We ran MACE-MPA-0 (machine-learned potential) on AlGaN2 [P3m1, no. 156] and found that its G_VRH is 105.4 GPa, its VRH Young's modulus is 261.8 GPa, its elastic modulus C11 is 322.2 GPa, its elastic modulus C12 is 114.0 GPa, its elastic modulus C13 is 70.44 GPa and its elastic modulus C33 is 366.3 GPa.
When lithium bromide [Fm-3m, no. 225] (on the lattice of LiCl) is calculated with SCAN, the G_VRH is 36.86 GPa, the VRH Young's modulus is 93.22 GPa, the elastic modulus C11 is 127.1 GPa, the elastic modulus C12 is 35.35 GPa and the elastic modulus C44 is 31.84 GPa. Measurements on unstrained LiBr (NaCl structure, Fm-3m) find a Young's modulus of 37.67 GPa (polycrystal, 298 K, Voigt-Reuss-Hill average of single-crystal constants, from single-crystal elastic constants). Measurements on unstrained LiBr (rock salt, Fm-3m) find a shear modulus of 15.06 GPa (295 K, Hill average of single-crystal elastic constants, ultrasonic pulse).